Simulation summary

formula, symmetry, case, theory, remark, result, expt.
TiTaAl2, "Pmmm, no. 47", -, MACE-MPA-0 (machine-learned potential), -, bulk modulus 156 GPa, -
barium triselenide, "P-421m, no. 113", "neutral selenium vacancy (VSe) (6-fold site), 32-atom host supercell, Se-rich regime", TPSS, doubtful: it includes the strain energy of another functional's geometry, defect formation energy 0.89 eV, -
Hf3W3Mo2N8, "Pm, no. 6", -, rVV10, -, density of states within about 0.4 eV of the Fermi level 0.283 states/eV per atom, -
ZrTi3O8, "Cm, no. 8", "neutral antisite zirconium on the titanium sublattice (ZrTi) (site 2 of 3), 36-site supercell", GGA-PBEsol, -, mean outward shift of the defect site's first shell of neighbours 0.095 Å; largest shift of a host atom 0.135 Å, -
Ni6PGa2, "P-62m, no. 189", -, GGA-PBEsol, -, energy of formation -0.46 eV/atom, -
Cu3VSe3S, "R3m, no. 160", -, GGA-PBE, -, longitudinal speed of sound in a polycrystal 3.674 km/s; transverse speed of sound in a polycrystal 2.114 km/s; elastic Debye temperature 249.9 K, -
InGa3As2Sb2, "P3m1, no. 156", -, PET-MAD-S 1.6 (machine-learned potential), -, elastic constant C44 24.71 GPa; highest zone-centre vibration of the computed cell 251.9 cm⁻¹, -
Mn2P, P-62m, "Sb substituting for P (site 2 of 2), 1 in 9", GGA-PBEsol, -, density of states within about 0.4 eV of the Fermi level 0.933 states/eV per atom; spin polarisation near the Fermi level 20.40 %; net spin moment of the cell 28.72 μB; largest spin moment on one atom 2.776 μB, -
CsRbKScH6, "F-43m, no. 216", -, GGA-PBEsol, -, hole mass (harmonic mean over directions) 1.243 m_e, -
niobium nitride, -, "(11-20) slab, ~8 Å thick", GGA-PBE, -, work function 3.91 eV, -
calcite-type aluminum orthoborate, "R-3c, no. 167", -, LDA, -, calculated widest gap near the Fermi level 5.741 eV; calculated gap between filled and empty levels 5.741 eV, -
TaSn2S5Se, -, "neutral Sn vacancy in a sheet, 36-atom cell, from the pure elements", GGA-PBE, doubtful: it includes the strain energy of another functional's geometry, defect formation energy 2.47 eV, -
Y3LuHf8Zr4, P-6m2, -, GGA-PBEsol, -, energy of formation 0.07 eV/atom, -
indium(I) iodide, -, two-dimensional crystal, LDA, -, ionization energy 4.87 eV, -
MnCrAl2O4Cl4, "Fmm2, no. 42", -, rVV10, -, mean distance from Mn to its 4 nearest neighbours 2.033 Å, -
In3GaN3As, "Cm, no. 8", -, GGA-PBEsol, -, density 6.463 g/cm³; mean distance to the nearest neighbour 2.142 Å; lattice constant a 13.67 Å; lattice constant b 3.536 Å; lattice constant c 6.322 Å; β of the conventional cell 116.7 °, -
NbWS4, "P-6m2, no. 187", -, PBE+D3(BJ), -, lattice constant a 3.224 Å; lattice constant c 11.99 Å, -
cubic zirconium carbide (001), -, d_slab = 9.4 Å, optB88-vdW, -, work function 4.37 eV, ZrC (Fm-3m): work function = 3.8 eV
germanium dioxide (001), "I41/amd, no. 141", d_slab = 6.8 Å, GGA-PBEsol, -, work function 6.66 eV, "GeO2 (rutile, P42/mnm): work function = 5.5 eV"
HgAg3 (111), "Pm-3m, no. 221", d_slab = 7.1 Å, LDA (VWN)+SOC, -, calculated band gap 0.00 eV, -
In2GaAlSb4, P-4m2, "Ge substituting for Ga, 1 in 4", GGA-PBEsol, -, calculated gap between filled and empty levels 0.000 eV, -
Al6SbAs5 (10-10), "P31m, no. 157", d_slab = 18.3 Å, revPBE, doubtful: it includes the strain energy of another functional's geometry, surface energy 0.54 J/m2, -
TiSSe, P63mc, "sheet, 2 layers", PBE+D3(BJ), -, mean distance to the nearest neighbour 2.470 Å; height between the outermost atoms 9.239 Å; mean spacing of the layers 6.115 Å, -
Pb4CdTe5 (110), "I4/m, no. 87", d_slab = 14.2 Å, GGA-PBEsol, -, ionization energy 4.49 eV, -
W3Mo2 (010), "Fmmm, no. 69", d_slab = 6.7 Å, GGA-PBEsol, -, surface energy 3.46 J/m2, -
zinc-blende SnC, F-43m, "B substituting for C, 25% B", PBE0, -, calculated gap between filled and empty levels 0.000 eV, -
TaNbAsP, Imm2, "(010) surface, 6.8 Å film", GGA-PBE, -, surface energy 2.38 J/m2, -
Sr2ZrTiO6 (100), "I4/m, no. 87", d_slab = 11.1 Å, HSE06+D3(BJ), -, ionization energy 7.11 eV, -
Al2SbAs, "Pmc21, no. 26", -, WC, -, mean electron mass 0.12 m_e, -
WMoN, I-4m2, "(100) surface, 8.5 Å film", GGA-PBE, -, density of states within about 0.2 eV of the Fermi level 0.537 states/eV per atom, -
MgHgS2, R3m, "(11-20) surface, 4.1 Å film", LDA, -, mean distance to the nearest neighbour 2.362 Å; distance between the film's outermost nuclei 2.045 Å; shortest distance between two atoms 2.348 Å, -
BaSr3Sn4O12, "Im-3m, no. 229", -, GGA-PBE, doubtful: the cell and its end members may not have kept one structure, energy of mixing from BaSnO3 and SrSnO3 in the Pm-3m structure 1.667 meV/atom, -